DFT results

cubic Ca4Al6O13 in I-43m
functional: G₀W₀@r2SCAN
calculated min. direct gap (G0W0, incl. SOC): 6.79 eV
lowest direct bandgap relative to the fundamental bandgap (one-shot GW with spin-orbit interaction): 0.00 eV

tetragonal ordered Hg0.625Zn0.375S in I-4m2
functional: G₀W₀@r2SCAN (with r2SCAN's spin-orbit coupling added)
calculated min. direct gap (G0W0, incl. SOC): 1.24 eV
lowest direct bandgap relative to the fundamental bandgap (one-shot GW with spin-orbit interaction): 0.00 eV

monoclinic K2CdO2 in C2/c
functional: G₀W₀@r2SCAN (with r2SCAN's spin-orbit coupling added)
calculated min. direct gap (G0W0, incl. SOC): 3.23 eV
lowest direct bandgap relative to the fundamental bandgap (one-shot GW with spin-orbit interaction): 0.03 eV

orthorhombic GeSe in Pmn2_1
functional: G₀W₀@r2SCAN (with r2SCAN's spin-orbit coupling added)
calculated min. direct gap (G0W0, incl. SOC): 1.32 eV
lowest direct bandgap relative to the fundamental bandgap (one-shot GW with spin-orbit interaction): 0.30 eV

MgSc2HfTe6 in P-31m
functional: G₀W₀@r2SCAN (with r2SCAN's spin-orbit coupling added)
calculated min. direct gap (G0W0, incl. SOC): 1.87 eV
lowest direct bandgap relative to the fundamental bandgap (one-shot GW with spin-orbit interaction): 0.73 eV

cubic Cs3NaSe in Pm-3m
functional: G₀W₀@r2SCAN (with r2SCAN's spin-orbit coupling added)
calculated min. direct gap (G0W0, incl. SOC): 1.32 eV
lowest direct bandgap relative to the fundamental bandgap (one-shot GW with spin-orbit interaction): 0.20 eV

beta′-As2Te3 in P2_1/m
functional: G₀W₀@r2SCAN (with r2SCAN's spin-orbit coupling added)
calculated min. direct gap (G0W0, incl. SOC): 0.51 eV
lowest direct bandgap relative to the fundamental bandgap (one-shot GW with spin-orbit interaction): 0.04 eV

tetragonal Th3SbN3 in P4_2/mnm
functional: G₀W₀@r2SCAN (with r2SCAN's spin-orbit coupling added)
calculated min. direct gap (G0W0, incl. SOC): 1.52 eV
lowest direct bandgap relative to the fundamental bandgap (one-shot GW with spin-orbit interaction): 0.44 eV